Computed values

Na4Ge2Te5 (P-1, #2) by r²SCAN -> volumetric mass density 4.20 g cm⁻³, signed distance to the hull of all other phases (positive above) -20 meV per atom, cohesive energy Ec 2.85 eV per atom
TaPt2 (Immm, #71) by r²SCAN -> volumetric mass density 20.01 g cm⁻³, signed distance to the hull of all other phases (positive above) 17 meV per atom, cohesive energy Ec 7.24 eV per atom, DOS(EF) 0.50 per eV per atom
ScHI2 (P63/mmc) by rev-vdW-DF2 -> volumetric mass density 5.29 g cm⁻³, signed distance to the hull of all other phases (positive above) 10 meV per atom
rhombohedral GeSe (R3m) by r2SCAN+D4 -> volumetric mass density 5.42 g cm⁻³, signed distance to the hull of all other phases (positive above) 46 meV per atom [experimental value: GeSe (orthorhombic, Pnma): density 5.6 g/cm³ (298 K)]